At the DFT (r2SCAN) level, the bcc Mo Σ19 (116)[1-10] symmetric tilt grain boundary containing Ga (Mo substitutional site, 1.9 Å off the boundary plane, 1 solute/0.61 nm²) (remark: this method missed its lab check) shows an impurity segregation energy with respect to the substitutional position in bulk Mo (negative = attractive) of -0.34 eV.